First-principles data

compound  system  method  remark  bond length O-Si [Å]  bond length O-Hf (to the adsorbate) [Å]
α-cristobalite SiO₂(101) surface with 4.9 single silanol groups per nm²  surface O atom (bonded to Si, and to Hf of the adsorbate; 0.3 Å below the adsorbate-free surface's top heavy atom) beside the adsorbed product of the step O-Hf(NEt2)3* + H → O-Hf(NEt2)2* + HNEt2 (earlier: Hf(NEt2)4 binds at O-H and loses NEt2 as HNEt2), at a coverage of 0.61/nm²  r²SCAN+rVV10  the product may have lower forms  1.59  1.97